adsorbed Al(C2H5)3 on RhAl(110) (mixed Al/Rh termination, Cl precoverage 5.9 nm⁻²), surface cell area 1.01 nm² by optB88-vdW//rev-vdW-DF2 (remark: the same calculation in rev-vdW-DF2 missed its lab check on clean surfaces; the layer rearranges into a higher form than its reference, and a lower one may exist; it may split as it lands) → energy of adsorption (negative = exothermic) -1.20 eV